Simulation summary

Crystal & Symmetry & Case & Functional & Remark & Result \\
\hline
rhombohedral Ti$_3$Al$_2$ & R$\bar{3}$m & substitutional Hf impurity at the Ti site (HfTi) (next to 7 Al and 7 Ti), 1/21 substitution & PET-OMat-S (machine-learned potential) & - & substitution energy 0.21 eV \\
orthorhombic TiNbWRu & Pmmm & - & HSE06 & - & density of states within about 0.4 eV of the Fermi level 0.493 states/eV per atom \\
cubic Cu$_3$NiTe$_4$ & P$\bar{4}$3m & substitutional Br impurity at the Te site (BrTe), 1/16 substitution & r2SCAN & - & density of states within about 0.4 eV of the Fermi level 0.603 states/eV per atom \\
tetragonal YPt$_2$GaGe & P4/nmm & - & r2SCAN & - & volume 18.3 Å³ per atom \\
Y$_3$C & - & thin (11$\bar{2}$0)-oriented layer, thickness ≈ 7 Å, Sc substituted for the outermost Y & HISS+SOC & - & density of states within about 0.2 eV of the Fermi level 0.525 states/eV per atom \\
Au3Ag2In2 & P-1 & - & MS-B86bl & doubtful & density of states within about 0.2 eV of the Fermi level 0.315 states/eV per atom \\
hexagonal Zr$_5$Ge$_4$ & P6$_3$/mcm & substitutional Hf impurity at the Zr site (HfZr) (7-fold site), 1/20 substitution & PBEsol & - & density of states within about 0.4 eV of the Fermi level 0.519 states/eV per atom \\
(11$\bar{2}$0)-oriented rhombohedral Ga$_2$Al$_3$As$_2$Sb$_3$ surface & R3m & 6.3 Å slab & TASK & - & calculated band gap 0.69 eV \\
monoclinic Hf$_3$TiS$_8$ & P2 & substitutional Lu impurity at the Hf site (LuHf) (site 2 of 3), 1/6 substitution & HSE06 & - & calculated widest gap near the Fermi level 1.369 eV; calculated gap between filled and empty levels 0.000 eV \\
(11$\bar{2}$0)-oriented trigonal YAgS$_2$ surface & P3m1 & 8.0 Å slab & HSE06 & - & calculated band gap 3.36 eV \\
BaMgGe & P213 & - & PBEsol & - & hole mass (harmonic mean over directions) 0.490 m_e; shear modulus (Hill average) 15.04 GPa; Young's modulus (Hill average) 38.72 GPa; elastic constant C11 43.10 GPa; elastic constant C12 23.99 GPa; elastic constant C44 20.38 GPa \\
tetragonal Nb$_5$IrRh$_4$ & P4/mmm & - & SevenNet-0 (machine-learned potential) & - & formation energy -0.40 eV per atom \\
(311)-oriented L12 FePd$_3$ surface & - & 5.8 Å slab & HSE03 & doubtful: the cells may be in different spin or electronic states, so their differences needn't come from the stated change & density of states within about 0.2 eV of the Fermi level 0.442 states/eV per atom; spin polarisation near the Fermi level -37.48 %; largest spin moment on one atom 3.873 μB \\
C11b Ti$_2$Pd & - & substitutional Be impurity at the Pd site (BePd), 1/9 substitution & HSE06 & - & density of states within about 0.4 eV of the Fermi level 0.514 states/eV per atom \\
B8 AlP & - & substitutional Se impurity at the Al site (SeAl), 1/18 substitution & HSE06 & - & density of states within about 0.4 eV of the Fermi level 0.068 states/eV per atom \\
ScPdAg & I4mm & Co substituting for Pd, 1 in 9 & BEEF-vdW & - & density of states within about 0.4 eV of the Fermi level 0.598 states/eV per atom; spin polarisation near the Fermi level -8.42 %; net spin moment of the cell 1.348 μB; largest spin moment on one atom 1.444 μB \\
orthorhombic MnCu$_6$Ga & Amm2 & substitutional Cd impurity at the Ga site (CdGa), 1/4 substitution & PBEsol & - & lattice constant a 4.227 Å; lattice constant b 5.146 Å; lattice constant c 8.917 Å; mean distance from the doped site to its 12 nearest neighbours 2.635 Å; change in volume per atom 1.418 % \\
alpha-Nb$_2$C & Pnma & substitutional Pb impurity at the Nb site (PbNb) (site 2 of 2), 1/16 substitution & r2SCAN+SOC & - & density of states within about 0.4 eV of the Fermi level 0.394 states/eV per atom \\
monoclinic Ba$_8$GaFe$_3$Se$_4$ & Cm & - & r2SCAN & - & density 4.661 g/cm³; mean distance to the nearest neighbour 3.074 Å; lattice constant a 9.546 Å; lattice constant b 9.047 Å; lattice constant c 13.84 Å; β of the conventional cell 99.94 ° \\
orthorhombic Zr$_2$CoGe & Pmc2$_1$ & - & HSE06 & doubtful: it includes the strain energy of another functional's geometry & formation energy -0.52 eV per atom \\
PtNi3Al4 & I4/mmm & Cd substituting for Al, 1 in 16 & r2SCAN+SOC & - & density of states within about 0.4 eV of the Fermi level 0.440 states/eV per atom \\
wolframite-type ScTaO$_4$ & - & - & r2SCAN & - & lattice constant a 4.816 Å; lattice constant b 5.703 Å; lattice constant c 5.125 Å \\
tetragonal Heusler FeRh$_2$Sn & - & - & r2SCAN & - & formation energy -0.38 eV per atom \\
orthorhombic CrSbSe$_3$ & Pnma & substitutional Sn impurity at the Sb site (SnSb), 1/8 substitution & r2SCAN+rVV10 & - & substitution energy 0.00 eV \\
trigonal PdAuNiSn$_2$ & P3m1 & - & PBEsol & - & lowest optical phonon at the zone centre (negative if imaginary) 60.91 cm⁻¹ \\
monoclinic Sc$_2$AlIn$_3$Te$_8$ & C2/m & - & PET-MAD-S 1.6 (machine-learned potential) & - & bulk modulus 42 GPa \\
(110)-oriented cubic TiTaNbIr surface & F$\bar{4}$3m & 13.4 Å slab & r2SCAN+SOC & - & density of states within about 0.2 eV of the Fermi level 0.822 states/eV per atom \\
(10$\bar{1}$1)-oriented rhombohedral Y$_2$Hf$_2$Ir$_3$ surface & R$\bar{3}$m & 7.8 Å slab & r2SCAN & - & mean distance to the nearest neighbour 2.689 Å; distance between the film's outermost nuclei 6.484 Å; shortest distance between two atoms 2.621 Å \\
trigonal Sc$_2$HfIr$_2$ & P$\bar{3}$m1 & - & HSE06 & doubtful: it includes the strain energy of another functional's geometry & formation energy -1.00 eV per atom \\
rhombohedral MgLaAu4Zn2(10-10) surface & R-3m & 6.4 Å film & r2SCAN & - & mean distance to the nearest neighbour 2.711 Å; distance between the film's outermost nuclei 6.088 Å; shortest distance between two atoms 2.554 Å \\
rhombohedral Ca$_2$LaNbO$_6$ & R3 & substitutional P impurity at the O site (PO) (next to 2 Ca, 1 La and 1 Nb), 1/18 substitution & HSE06 & - & mean distance from the doped site to its 4 nearest neighbours 2.915 Å; change in volume per atom 7.597 % \\
rhombohedral FeCo$_3$Si$_4$ & R3 & substitutional As impurity at the Si site (AsSi) (next to 6 Co, 1 Fe and 6 Si), 1/16 substitution & PBEsol+DMFT & - & largest lasting moment of a d shell in the paramagnet 0.377 μB; largest instantaneous moment of a d shell 1.657 μB \\